Calculated properties

Task: estimate the r2SCAN result for Fe9Sn7 (space group R-3m).
Answer: maximum local magnetic moment 2.68 μ_B, spontaneous magnetization 0.94 T, unsigned degree of spin polarisation at E_F 20 % and energetic preference for ferromagnetism over the lowest-lying alternative ordering 5 meV per magnetic atom

Q: What does r2SCAN give for the (112) face of Mn₂Al₂Ge (space group P4/nmm)?
A: The workfunction is 4.52 eV.

Q: What does G0W0 with the Bethe-Salpeter equation (from r2SCAN) give for Ca₃Cd₂O₅ (space group Immm)?
A: The energy of the lowest-lying direct excitonic state at the G₀W₀+BSE level is 3.10 eV and the calculated exciton binding energy included in the optical gap is 0.23 eV.

Q: What does band alignment in G0W0 (on r2SCAN's bands) give for the (0001) face of CsNdTe₂ (space group P6₃/mmc) (remark: about 2.3 eV more on a face of like energy; 4f levels left out)?
A: The G0W0 ionization potential is 2.77 eV and the G0W0 electron affinity of the most stable surface is 0.23 eV.

Task: estimate the r2SCAN result for the (0001) face of NiRhCu₂ZnAl₃ (space group R3m).
Answer: r²SCAN adsorption energy E_ads of molecularly adsorbed H₂ -0.20 eV

Task: estimate the G0W0 from r2SCAN (with r2SCAN's spin-orbit coupling added) result for ScIn2GaO6 (space group Pna21).
Answer: calculated smallest direct gap from G0W0 with spin-orbit coupling 4.20 eV and calculated ΔE_g (direct minus fundamental, SOC-corrected G0W0) 0.03 eV

Task: estimate the HSE06 result for Ag₃InF₆ (space group R3̄).
Answer: calculated bandgap energy 2.70 eV

Q: What does r2SCAN give for the (101̄0) face of Pt₃CuSn₄ (space group P3̄m1)?
A: The surface formation energy is 0.97 J m⁻².

Task: estimate the PBEsol result for Ti₂GaAl₄Si (space group Cmmm).
Answer: calculated bandgap energy 0.00 eV

Q: What does r2SCAN give for Mn₉Ag₂Al₅ (space group P4mm)?
A: The compression modulus is 85 GPa.

Q: What does HSE06 give for Na₃Ga₃As₄O₁₂ (space group F4̄3c)?
A: The calculated minimum direct band gap is 5.32 eV.

Task: estimate the r2SCAN result for CaZr(AsO4)(PO4) (space group I-4m2).
Answer: cell volume per atom 11.8 Å³/atom

Q: What does r2SCAN give for Na₂PdSnSe₄ (space group I4/mcm)?
A: The ΔH_f is -0.77 eV per atom.

Task: estimate the spin-polarised G0W0 from r2SCAN result for NiV2O6 (space group C2/c) (start: r²SCAN).
Answer: energy separation from the CBM up to the lowest empty d state in one-shot GW on r2SCAN 0.00 eV

Q: What does r2SCAN give for Li₂CdSiSe₄ (space group Pna2₁)?
A: The calculated bandgap energy is 2.75 eV.

Q: What does r2SCAN give for the (110) face of Cd₁₁Zn₄InPTe₁₅ (space group Cm)?
A: The surface formation energy is 0.31 J m⁻².

Q: What does a learned potential, on a structure that the potential relaxed and DFT didn't give for Na6Zn3As4O16 (space group I-43d)?
A: The V_MLIP (MLIP-relaxed geometry, not DFT-relaxed) is 15.02 Å³/atom, the MLFF formation energy E_form of the MLFF-optimised structure without DFT re-optimisation is -1.875 eV per atom and the ΔE_MLIP vs. competing phases (MLIP-relaxed, not DFT-relaxed) is 11 meV atom⁻¹.

Task: estimate the r2SCAN result for Y₂HfN₃ (space group P3̄m1).
Answer: G-modulus 145 GPa and Young's modulus 351 GPa

Task: estimate the r2SCAN result for carbon at an interstitial site (Cᵢ) in ScNi₄As₂ (space group Cmmm).
Answer: E_bind (single C interstitial) -0.85 eV, change in cell volume induced by one extra carbon atom 8.3 Å^3 and M_tot(host cell + one C atom) − M_tot(host cell) 0.00 μ_B

Task: estimate the LDA result for Zr₃TaC₄ (space group Pm3̄m).
Answer: compression modulus 275 GPa

Task: estimate the r2SCAN result for Y2Ir6Be (space group Fm-3m).
Answer: calculated density 15.79 g cm⁻³, energy above the convex hull of competing phases 144 meV atom⁻¹, atomisation energy per atom 6.65 eV per atom and N(E_F) 0.58 per eV per atom

Q: What does r2SCAN give for Bi₂(SO₄)₂(S₂O₃) (space group Cc)?
A: The G-modulus is 28 GPa and the Young's modulus is 70 GPa.

Task: estimate the G0W0 from r2SCAN (with r2SCAN's spin-orbit coupling added) result for PbCl₄ (space group C2/c).
Answer: calculated smallest direct gap from G0W0 with spin-orbit coupling 4.01 eV and calculated ΔE_g (direct minus fundamental, SOC-corrected G0W0) 0.00 eV

Task: estimate the r2SCAN result for Ru₂NbO₆ (space group P4̄2₁m).
Answer: ΔH_f -1.78 eV per atom